{"formula": "SnGe6SeS4Te2", "sg": "Imm2", "xc": "r²SCAN", "remark": "doubtful: the cell and its end members may not have kept one structure", "mixing energy relative to SnGe6Se5Te2 and SnGe6S5Te2 in the Imm2 structure [meV atom⁻¹]": 6.679}